DFT-PBEsol run on NbZrTi2O8 in Pmm2 finished: volume = 10.2 Å³ per atom
PBE+D3(BJ) run on ordered InTe0.25Se0.5S0.25 in P3m1 finished: energy of formation = -0.43 eV per atom